A two-dimensional (2D) nanosheet of W₃Mo₂S₁₀ (Cm) (2L) was studied in N12 (remark: doubtful), where its electron affinity equals 3.96 eV.

Sn₃WSe₈ (P-3m1) was studied in rVV10, where its formation energy per atom equals -0.27 eV atom⁻¹.

The point defect Li_{Zn} in CaZnHf₂N₄ (Cmcm) (1 of 4 replaced) was studied in TM (remark: doubtful: it includes the strain energy of another functional's geometry), where its substitution energy equals -0.38 eV.

Within optB88-vdW, InAlTe₃ (R3m) is found to have a formation energy per atom of -0.34 eV atom⁻¹.

The neutral point defect V_{Te} (6-fold site) in Ba₂Bi₂O₂Te₃ (C2/m) (27-atom simulation cell) was studied in HSE06 hybrid DFT, where its computed largest energy gap near the Fermi level equals 1.154 eV and its computed energy separation between the highest filled and lowest empty states equals 1.154 eV.

Within MACE-MPA-0 (machine-learned potential), Cu₃NiAl₄ (P4/mmm) is found to have a formation energy per atom of -0.30 eV atom⁻¹.

Within r²SCAN+SOC, AlB2-type MgB₂ (P6/mmm) is found to have an average DOS within approximately ±0.4 eV of the Fermi level of 0.206 states/eV per atom.

Within TM, Zr₅Co₂Ga (I4/mcm) is found to have an average DOS within approximately ±0.4 eV of the Fermi level of 1.126 states/eV per atom.

Ta₂Co₃Si (P6₃/mmc) was studied in OFR2, where its average DOS within approximately ±0.4 eV of the Fermi level equals 1.004 states/eV per atom.

Within DFT (PBEsol), In4Al4N2As5P (Cm) is found to have an average DOS within approximately ±0.4 eV of the Fermi level of 0.160 states/eV per atom and a ΔH_mix relative to In₂Al₂NAs₃ (Amm2) and In₂Al₂NP₃ (Amm2) of 3.152 meV per atom.

Within HSE06 hybrid DFT, the neutral point defect V_{Cl} in Ca₂NiTe₄O₁₀Cl₂ (P-1) (38-atom simulation cell) is found to have a mean outward NN displacement Δr around the defect of -0.147 angstrom and a largest host-atom relaxation distance of 0.377 angstrom.

A (110) slab of Pt₅Pd₃ (P4/mmm) (slab thickness = 5.9 Å) was studied in r²SCAN+rVV10 (remark: doubtful: it includes the strain energy of another functional's geometry), where its surface energy σ equals 2.36 J m⁻².

The (001) surface of PdAg2 (I4/mmm) (17.8 Å film) was studied in r²SCAN+SOC (remark: doubtful), where its WF equals 4.31 eV.

Within DFT-LDA, a (110) slab of pyrite-type RhO₂ (slab thickness = 6.8 Å) (remark: doubtful: it includes the strain energy of another functional's geometry) is found to have a surface energy σ of 2.22 J m⁻².

The neutral point defect V_{Ge} (site 3 of 4) in CoNi₃Ge₄ (Pm) (32-atom simulation cell, with respect to the elemental phases) was studied in HSE06 hybrid DFT (remark: doubtful: it includes the strain energy of another functional's geometry), where its E_form equals 2.88 eV.

Within r²SCAN+rVV10, the (010) surface of RuNi5 (Pmmn) (15.0 Å film) is found to have a net magnetization of 0.94 μB/atom.

The point defect Ga_{Al} (next to 6 Al and 6 Rh) in Rh₂Al₅ (P6₃/mmc) (1 of 20 replaced) was studied in optB88-vdW (remark: doubtful: it includes the strain energy of another functional's geometry), where its substitution energy equals 0.69 eV.

Within HISS, the point defect Cd_{Pd} (11-fold site) in ZrPd₆Si₄ (P-6m2) (1 of 36 replaced) is found to have an average DOS within approximately ±0.4 eV of the Fermi level of 0.282 states/eV per atom.

MgCd₂STe₂ (P3m1) was studied in DD-RSH-CAM, where its computed largest energy gap near the Fermi level equals 1.697 eV and its computed energy separation between the highest filled and lowest empty states equals 1.697 eV.

Within DFT-LDA, Fe₃Ni₇ (C2/m) is found to have an average DOS within approximately ±0.2 eV of the Fermi level of 0.875 states/eV per atom, a spin polarization P close to the Fermi level of -62.58 % and a largest single-site spin moment (m_max) of 2.835 Bohr magnetons.

A (100)-oriented film of W₃Al₈ (approximately 13 Å in thickness, {320}-oriented in the parent tetragonal frame, cobalt in place of the outermost aluminum) was studied in HSE06 hybrid DFT, where its computed energy gap equals 0.00 eV.

Zn₃STe₂ (Cc) was studied in PET-MAD-S 1.6 (machine-learned potential), where its formation energy per atom equals -0.70 eV atom⁻¹.

Ti₃Sn (I4/mmm) was studied in r²SCAN+D3(BJ), where its computed energy gap equals 0.00 eV.

Within PET-OMat-S+D3(BJ) (machine-learned potential), a two-dimensional (2D) nanosheet of BiSbSe₃ (Pmn2₁) (2L) is found to have a cleavage energy Ecl of 0.51 J m⁻².